At the HSE06@PBE level, a freestanding sheet of Bi2 Sb2 Se3 Te3 in Cm, no. 8 (2 layers) shows a theoretical smallest valence-to-conduction band gap at the same k-point of 0.757 eV.